First-principles data

When orthorhombic Ta2Ru5As (space group Pbam, no. 55) is calculated with r²SCAN, the a-axis length is 5.423 Å, the unit cell dimension b is 10.62 Å, the c-axis length is 4.040 Å, the theoretical density is 13.45 g/cm³, the mean nearest-neighbor separation is 2.609 Å and the separation of the closest pair of atoms is 2.505 Å. We ran HSE06 on the (100) face of tetragonal RbLiBr2 (space group P4/nmm, no. 129) (10.0 Å thick layer) and found that its valence band maximum below the vacuum level is 7.03 eV. We ran r²SCAN on cubic BeZn3S4 (space group P-43m, no. 215) and found that its direction-averaged hole mass mh (harmonic mean) is 0.475 m_e, its Voigt–Reuss–Hill shear modulus is 42.48 GPa, its Young's modulus (Voigt–Reuss–Hill average) is 109.2 GPa, its single-crystal elastic constant C11 is 120.9 GPa, its single-crystal elastic constant C12 is 66.60 GPa and its single-crystal elastic constant C44 is 57.35 GPa. When orthorhombic NbMoPt4 (space group Pmmm, no. 47) is calculated with r²SCAN, the a-axis length is 2.784 Å, the unit cell dimension b is 3.966 Å, the c-axis length is 8.417 Å, the theoretical density is 17.32 g/cm³, the mean nearest-neighbor separation is 2.760 Å and the average distance d_avg from Nb to the 12 nearest atoms is 2.804 Å. When V(La)[0] (7-fold site) in monoclinic La3Pd4 (space group P21/m, no. 11) (calculated in a cell of 28 atoms) is calculated with r2SCAN+rVV10, the density of states within about 0.4 eV of the Fermi energy is 0.566 states/eV per atom. We ran rVV10 on trigonal Lu2CAt2 (space group P-3m1, no. 164) and found that its atomic volume is 27.2 Å³/atom. We ran r²SCAN on Ni(Fe) (site 4 of 5) in monoclinic Fe5Co3B4 (space group Cm, no. 8) (sublattice concentration 1/15) and found that its substitution energy E_sub is -0.04 eV. We ran r2SCAN+D3(BJ) on a nanosheet of monoclinic HfZrTiTe6 (space group Cm, no. 8) (1 monolayer) and found that its heat of formation is -0.84 eV/atom. We ran LDA on the (100) face of orthorhombic SrO3 (space group Aea2, no. 41) (11.7 Å thick layer) and found that its calculated energy gap is 2.23 eV. When Ta(Ca) in tetragonal SrCaRh2Ge2 (space group P4mm, no. 99) (sublattice concentration 1/4) is calculated with PBEsol, the density of states within about 0.4 eV of the Fermi energy is 0.547 states/eV per atom. When the (0001) face of hexagonal Pd3In (space group P63/mmc, no. 194) (6.8 Å thick layer) is calculated with LDA, the calculated energy gap is 0.00 eV. We ran LDA on rhombohedral Hf2WAl3 (space group R-3m, no. 166) (remark: doubtful: it includes the strain energy of another functional's geometry) and found that its heat of formation is -0.33 eV/atom. We ran PBEsol on the (10-11) face of rhombohedral Ta6Mo (space group R-3, no. 148) (8.2 Å thick layer) and found that its density of states within about 0.2 eV of the Fermi energy is 1.143 states/eV per atom. We ran LDA on orthorhombic Au4SnSiSb2 (space group Imma, no. 74) (remark: doubtful: it includes the strain energy of another functional's geometry) and found that its heat of formation is -0.04 eV/atom. We ran v2-sregTM on the (110) face of cubic Ba2IrO6 (space group Fm-3m, no. 225) (11.4 Å thick layer) and found that its density of states within about 0.2 eV of the Fermi energy is 0.752 states/eV per atom. We ran optB88-vdW on the (11-20) face of hexagonal GaAl5 (space group P-6m2, no. 187) (7.1 Å thick layer) and found that its electron work function is 4.04 eV. When TiAlBr6 (space group R-3) is calculated with PBEsol, the density of states within about 0.4 eV of the Fermi energy is 0.442 states/eV per atom, the spin polarization P close to the Fermi level is 89.16 % and the largest atomic spin magnetic moment is 0.836 Bohr magnetons. When Pd(Zn)[0] (14-fold site) in tetragonal Pd4Zn2GaSn (space group P4/mmm, no. 123) (pure-element reservoirs, 32-atom supercell) is calculated with PBEsol, the formation energy is -0.40 eV. We ran HSE06 on the (001) face of monoclinic Pd8Cu2In (space group C2/m, no. 12) (11.8 Å thick layer) and found that its calculated energy gap is 0.00 eV. We ran vdW-DF2 on the (11-20) surface of La2PtSe (space group P63/mmc) (6.2 Å film) and found that its E_vac − E_CBM is 3.27 eV. When the (11-20) surface of InGa4P5 (space group R3m) (5.9 Å film) is calculated with PBEsol, the surface energy σ is 0.85 J/m^2. When monoclinic Rb2IrO2F4 (space group C2/m, no. 12) is calculated with HSE06 (remark: doubtful: the cells may be in different spin or electronic states, so their differences needn't come from the stated change), the calculated energy gap is 1.70 eV. When the (100) face of tetragonal Heusler FeRh2Sn (6.1 Å thick layer) is calculated with SevenNet-0 (machine-learned potential), the surface energy σ is 1.51 J/m^2. When a neutral vanadium-on-Pd antisite defect in tetragonal VPt2Pd (space group P4/mmm, no. 123) (calculated in a cell of 32 atoms) is calculated with r²SCAN, the mean outward displacement of first-shell atoms from the defect site is -0.021 Å and the largest displacement of a host atom is 0.066 Å. We ran LDA on the (101) face of tetragonal LaRhSb2 (space group P4/nmm, no. 129) (12.0 Å thick layer) (remark: doubtful: it includes the strain energy of another functional's geometry) and found that its surface energy σ is 0.89 J/m^2. We ran optPBE-vdW on the (100) face of tetragonal Cd4ZnSeTe4 (space group I-4m2, no. 119) (4.5 Å thick layer) and found that its calculated lowest direct band-gap energy E_dir is 1.668 eV. When Cr(Mo) (next to 6 Se) in trigonal NbMo3Se4Te4 (space group P3m1, no. 156) (sublattice concentration 1/9) is calculated with r2SCAN+rVV10 (remark: doubtful: the cells may be in different spin or electronic states, so their differences needn't come from the stated change), the substitution energy E_sub is 0.74 eV. We ran MACE-MPA-0 (machine-learned potential) on orthorhombic FeNi2 (space group Cmcm, no. 63) (remark: without LO-TO splitting) and found that its highest optical phonon frequency at Γ is 260 cm-1. When cubic MoSe2 (molybdenum(IV) selenide) (space group Pa-3, no. 205) is calculated with PBEsol, the magnetization M is 0.61 μB per atom. We ran BEEF-vdW on the (110) surface of Mg5Pd4Sn (space group P4/mmm) (4.4 Å film) and found that its density of states within about 0.2 eV of the Fermi energy is 0.362 states/eV per atom. We ran optPBE-vdW on the (101) face of tetragonal Hf2WSi2 (space group P4/mbm, no. 127) (13.0 Å thick layer) (remark: doubtful: it includes the strain energy of another functional's geometry) and found that its surface energy σ is 2.55 J/m^2. When orthorhombic AgCoF4 (space group Cmmm, no. 65) is calculated with HSE06 (remark: not the ground state), the calculated widest gap in the density of states around EF is 2.102 eV, the calculated HOMO-LUMO gap is 2.102 eV and the largest atomic spin magnetic moment is 3.235 Bohr magnetons.